Relaxed structures from a DFT study of Ti at the Σ27 (115)[1-10] symmetric tilt grain boundary in fcc Cu

They can include metastable forms and reference structures, such as a clean host or a free molecule. Learned potentials proposed many of the starting structures, and made any amorphous part.

A bicrystal and its third vector (Cu215Ti), relaxed in r2SCAN:
216
Lattice="7.5851 0 0 0 13.1378 0.0039 -0.0001 0.0074 25.0273" pbc="T T T"
Cu 2.519 7.58 0.285
Cu 5.046 7.58 0.285
Cu 7.575 7.577 0.288
Cu 1.254 2.954 0.716
Cu 3.783 2.955 0.717
Cu 6.311 2.954 0.716
Cu 1.256 5.517 1.012
Cu 3.783 5.516 1.013
Cu 6.309 5.517 1.012
Cu 2.516 10.698 0.96
Cu 5.05 10.698 0.96
Cu 7.575 10.696 0.965
Cu 1.254 12.78 1.394
Cu 3.783 12.781 1.396
Cu 6.311 12.78 1.394
Cu 1.255 8.709 2.059
Cu 3.783 8.708 2.057
Cu 6.311 8.709 2.059
Cu 2.518 1.588 2.284
Cu 5.048 1.588 2.284
Cu 7.575 1.588 2.285
Cu 2.518 4.091 2.636
Cu 5.047 4.091 2.636
Cu 7.575 4.093 2.634
Cu 2.518 6.679 3.025
Cu 5.048 6.679 3.025
Cu 7.576 6.675 3.023
Cu 1.254 10.966 3.095
Cu 3.783 10.964 3.08
Cu 6.312 10.966 3.095
Cu 1.253 0.125 3.819
Cu 3.783 0.123 3.815
Cu 6.313 0.125 3.819
Cu 1.254 2.538 4.236
Cu 3.783 2.536 4.231
Cu 6.312 2.538 4.236
Cu 2.523 9.146 4.203
Cu 5.043 9.146 4.203
Cu 7.576 9.139 4.197
Cu 1.255 4.975 4.612
Cu 3.783 4.98 4.606
Cu 6.311 4.975 4.611
Cu 2.525 11.612 5.158
Cu 5.041 11.612 5.158
Cu 7.576 11.613 5.169
Cu 1.257 7.337 5.26
Cu 3.783 7.337 5.266
Cu 6.309 7.337 5.26
Cu 2.521 0.893 5.814
Cu 5.046 0.893 5.814
Cu 7.576 0.889 5.822
Cu 2.524 3.285 6.236
Cu 5.043 3.285 6.236
Cu 7.576 3.277 6.241
Cu 1.256 9.858 6.276
Cu 3.783 9.869 6.295
Cu 6.311 9.858 6.276
Cu 2.521 5.667 6.68
Cu 5.046 5.667 6.68
Cu 7.576 5.663 6.676
Cu 1.265 12.354 7.246
Cu 6.302 12.354 7.246
Cu 7.576 8.077 7.345
Cu 3.784 12.355 7.253
Cu 2.519 8.089 7.353
Cu 5.048 8.089 7.353
Cu 1.265 1.592 7.88
Cu 3.784 1.573 7.885
Cu 6.303 1.592 7.88
Cu 1.254 4.025 8.246
Cu 6.313 4.026 8.246
Cu 3.784 4.009 8.25
Cu 7.577 10.54 8.361
Cu 2.514 10.572 8.38
Cu 5.054 10.572 8.381
Cu 1.257 6.431 8.681
Cu 3.784 6.428 8.681
Cu 6.311 6.431 8.681
Cu 1.256 8.704 9.446
Cu 3.784 8.714 9.445
Cu 6.312 8.704 9.447
Cu 2.544 13.001 9.534
Cu 5.024 13.001 9.535
Ti 7.577 13.007 9.54
Cu 2.515 2.461 9.857
Cu 5.053 2.461 9.857
Cu 7.577 2.513 9.867
Cu 2.52 4.956 10.194
Cu 5.048 4.956 10.194
Cu 7.577 4.986 10.202
Cu 3.784 10.938 10.539
Cu 1.265 10.912 10.551
Cu 6.304 10.912 10.551
Cu 1.263 6.876 11.13
Cu 3.784 6.864 11.123
Cu 6.306 6.876 11.13
Cu 3.784 1.114 11.53
Cu 1.264 1.141 11.557
Cu 6.305 1.141 11.557
Cu 2.528 8.924 11.604
Cu 5.04 8.924 11.604
Cu 7.577 8.928 11.598
Cu 1.256 3.649 11.791
Cu 3.784 3.626 11.777
Cu 6.313 3.649 11.79
Cu 2.514 12.197 12.227
Cu 5.055 12.197 12.227
Cu 7.577 12.196 12.245
Cu 2.524 5.56 12.823
Cu 5.044 5.56 12.823
Cu 7.577 5.57 12.823
Cu 1.255 10.208 13.221
Cu 3.784 10.222 13.213
Cu 6.314 10.208 13.221
Cu 2.524 2.509 13.514
Cu 5.044 2.509 13.514
Cu 7.577 2.504 13.509
Cu 1.257 7.63 13.543
Cu 3.784 7.623 13.547
Cu 6.312 7.63 13.543
Cu 1.255 0.405 13.929
Cu 3.785 0.405 13.915
Cu 6.314 0.406 13.929
Cu 1.256 4.474 14.613
Cu 3.784 4.479 14.625
Cu 6.312 4.474 14.613
Cu 2.52 11.584 14.787
Cu 5.049 11.584 14.788
Cu 7.577 11.579 14.798
Cu 2.522 9.082 15.146
Cu 5.046 9.082 15.147
Cu 7.577 9.079 15.15
Cu 1.256 2.204 15.634
Cu 3.784 2.202 15.641
Cu 6.311 2.204 15.634
Cu 2.517 6.505 15.562
Cu 5.051 6.505 15.563
Cu 7.576 6.503 15.557
Cu 1.256 13.037 16.34
Cu 3.783 13.037 16.34
Cu 6.311 13.037 16.34
Cu 2.517 4.022 16.745
Cu 5.049 4.022 16.745
Cu 7.576 4.024 16.74
Cu 3.784 10.633 16.75
Cu 1.257 10.631 16.753
Cu 6.31 10.631 16.753
Cu 1.255 8.204 17.134
Cu 3.784 8.201 17.133
Cu 6.312 8.204 17.134
Cu 2.518 1.537 17.705
Cu 5.049 1.537 17.705
Cu 7.576 1.537 17.703
Cu 1.254 5.841 17.781
Cu 3.783 5.84 17.78
Cu 6.313 5.841 17.781
Cu 2.518 12.267 18.344
Cu 5.049 12.267 18.344
Cu 7.576 12.267 18.343
Cu 1.253 3.298 18.803
Cu 3.783 3.297 18.804
Cu 6.313 3.298 18.803
Cu 2.521 9.887 18.769
Cu 5.045 9.887 18.769
Cu 7.576 9.887 18.766
Cu 2.519 7.504 19.203
Cu 5.048 7.504 19.203
Cu 7.576 7.503 19.204
Cu 1.254 0.792 19.789
Cu 3.783 0.792 19.786
Cu 6.312 0.792 19.789
Cu 2.518 5.082 19.856
Cu 5.047 5.082 19.856
Cu 7.575 5.082 19.858
Cu 1.254 11.574 20.413
Cu 3.783 11.576 20.413
Cu 6.312 11.574 20.413
Cu 1.254 9.14 20.777
Cu 3.783 9.141 20.78
Cu 6.311 9.14 20.777
Cu 2.518 2.591 20.87
Cu 5.048 2.591 20.87
Cu 7.575 2.59 20.873
Cu 1.254 6.727 21.202
Cu 3.783 6.728 21.2
Cu 6.311 6.727 21.202
Cu 1.254 4.434 21.94
Cu 3.782 4.434 21.938
Cu 6.31 4.434 21.94
Cu 2.517 0.139 22.028
Cu 5.048 0.139 22.028
Cu 7.575 0.14 22.029
Cu 2.518 10.688 22.382
Cu 5.047 10.688 22.382
Cu 7.575 10.686 22.382
Cu 2.518 8.189 22.728
Cu 5.047 8.189 22.728
Cu 7.575 8.187 22.727
Cu 1.254 2.184 23.01
Cu 3.783 2.183 23.006
Cu 6.311 2.184 23.01
Cu 1.254 6.256 23.633
Cu 3.782 6.256 23.632
Cu 6.311 6.256 23.633
Cu 1.254 12.087 24.021
Cu 3.782 12.087 24.025
Cu 6.311 12.086 24.022
Cu 2.519 4.18 24.077
Cu 5.046 4.18 24.077
Cu 7.575 4.183 24.08
Cu 1.253 9.54 24.298
Cu 3.782 9.542 24.299
Cu 6.313 9.54 24.298
Cu 2.519 1.006 24.748
Cu 5.046 1.006 24.748
Cu 7.575 1.006 24.75

A bicrystal and its third vector (Cu71Ti), relaxed in r2SCAN:
72
Lattice="2.5284 0 0 0 13.1378 0.0092 0.0001 0.0175 25.0866" pbc="T T T"
Cu 2.527 7.594 0.257
Cu 1.263 2.96 0.705
Cu 2.527 10.679 0.94
Cu 1.262 5.534 1.008
Cu 1.263 12.766 1.383
Cu 1.263 8.688 2.049
Cu 2.527 1.582 2.266
Cu 2.527 4.089 2.624
Cu 2.527 6.676 3.033
Cu 1.263 10.945 3.062
Cu 1.263 0.11 3.797
Cu 1.263 2.527 4.213
Cu 2.527 9.13 4.193
Cu 1.262 4.976 4.597
Cu 2.527 11.582 5.122
Cu 1.263 7.335 5.277
Cu 2.527 0.872 5.79
Cu 2.527 3.278 6.204
Cu 1.263 9.85 6.287
Cu 2.527 5.658 6.674
Cu 1.263 12.314 7.202
Cu 2.527 8.078 7.376
Cu 1.263 1.587 7.833
Cu 1.263 4.006 8.221
Cu 2.527 10.526 8.418
Cu 1.263 6.412 8.681
Cu 1.263 8.657 9.505
Ti 0 12.972 9.568
Cu 2.528 2.471 9.853
Cu 2.527 4.947 10.174
Cu 1.263 10.809 10.654
Cu 1.263 6.805 11.163
Cu 1.263 1.202 11.628
Cu 2.528 8.829 11.696
Cu 1.263 3.663 11.786
Cu 2.528 12.227 12.26
Cu 2.528 5.533 12.878
Cu 1.263 10.209 13.249
Cu 2.528 2.599 13.574
Cu 1.264 7.588 13.625
Cu 1.263 0.459 13.967
Cu 1.263 4.542 14.728
Cu 2.527 11.609 14.81
Cu 2.528 9.105 15.188
Cu 1.264 2.24 15.687
Cu 2.528 6.549 15.659
Cu 1.263 13.064 16.37
Cu 2.527 4.037 16.834
Cu 1.263 10.664 16.781
Cu 1.263 8.243 17.191
Cu 2.527 1.559 17.746
Cu 1.263 5.87 17.846
Cu 2.527 12.296 18.376
Cu 2.527 9.919 18.805
Cu 1.263 3.303 18.882
Cu 2.527 7.534 19.254
Cu 1.263 0.817 19.831
Cu 2.527 5.101 19.91
Cu 1.263 11.602 20.446
Cu 1.263 9.168 20.815
Cu 2.527 2.602 20.944
Cu 1.263 6.75 21.243
Cu 1.263 4.458 21.993
Cu 2.527 0.166 22.073
Cu 2.527 10.717 22.413
Cu 2.527 8.216 22.758
Cu 1.263 2.211 23.079
Cu 1.263 6.287 23.674
Cu 2.527 4.218 24.134
Cu 1.263 12.108 24.065
Cu 1.263 9.569 24.322
Cu 2.527 1.023 24.807
